Computed values

- In2YKBr6 in No. 146, Y_In (q = 0) center (site 2 of 2), 30-atom cell, chemical potentials of the pure elements: r2SCAN defect formation energy -0.21 eV